DFT results

Formula & Space group & Case & Theory & Result \\
\hline
NaLuS2 & R-3m & +3% biaxial strain in the (0001) plane & AM05 & strain energy 14.12 meV/atom; avg. in-plane stress (+ = tension) 3.421 GPa \\
AlPbO3 & P-31m & +1% uniaxial strain along [11-20], other dimensions held & r²SCAN & strain energy 0.950 meV/atom; uniaxial stress σ (positive in tension) 2.028 GPa \\
GaAl₂P₃ & No. 119 & uniaxially strained by +1.2% along [001] & SOGGA & strain energy 0.758 meV/atom; uniaxial stress σ (positive in tension) 1.050 GPa \\
D022 TaNi₃ & - & -3.6% equibiaxial strain in (001) & EAM (force field) & strain energy 33.33 meV/atom; avg. in-plane stress (+ = tension) -12.89 GPa \\